Simulation summary

formula, case, theory, calculated smallest direct gap [eV]
BiSbSe₃, "two-dimensional crystal, uniaxial Δa/a0 = +2% at fixed transverse dimensions, with a the shortest lattice vector", PBEsol, 0.967